DFT results

According to r²SCAN+rVV10, NiTaCs₂S₄(101̄) (C2/c) has a surface energy γ of 0.24 J/m^2.
At the r2SCAN meta-GGA level, LuZr2N3 (C2/m) shows a calculated bandgap of 0.00 eV.
According to DFT (PBEsol), ordered Sn₀.₂₅Ge₀.₅Si₀.₂₅(116) (I4̄2d) has a surface energy γ of 0.92 J/m^2.
According to the study of a defect (r²SCAN, along one configuration coordinate), In replacing Ge (In_Ge) in HfGeO₄ (I4₁/a) has a FWHM of the defect emission band at room temperature of 0.65 eV and a Huang-Rhys factor of the defect of 19.3.
According to r²SCAN, against HSE06's band edges, interstitial Al (Alᵢ) in HfZn₂O₄ (C2/m) has an energy separation between the deepest defect level and the nearest band edge of 1.06 eV.
At the r²SCAN+rVV10 level, 1T-HfSe₂(0001) (P3̄m1) shows a surface energy γ of 0.16 J/m^2.
At the r²SCAN+rVV10, against HSE06's band edges level, P replacing S (P_S) in C₆N₄S₂Cl₂ (P2₁/c) shows a depth of the impurity acceptor level above the top of the valence band of 1.70 eV and an energy separation between the deepest defect level and the nearest band edge of 1.49 eV.
According to r2SCAN meta-GGA, Zn₂Hf₄O(311̄) (C2/m) has a surface energy γ of 1.79 J/m^2.